crystal	space group	case	theory	remark	result
B2 ScZn(1 1 0) slab	#221	9.3 Å film	r2SCAN+D3(BJ)-ATM	-	electron work function 3.86 eV
La5YIn6	#12	neutral V_La (site 1 of 3), 24-atom cell	PBEsol	doubtful: it relaxed to a cell whose proportions differ from the given one's by over 8%	DOS near E_F (about ±0.4 eV) 0.846 states/eV per atom